Simulation summary

r2SCAN predicts that Mg-doped Σ9 (221)[1-10] symmetric tilt grain boundary of fcc Rh (Rh substitutional site, 0.6 Å off the boundary plane, 1 solute/0.87 nm²) (remark: this method missed its lab check) has an E_seg vs. substitutional solute in bulk Rh (E_seg < 0: segregation favored) of 0.19 eV.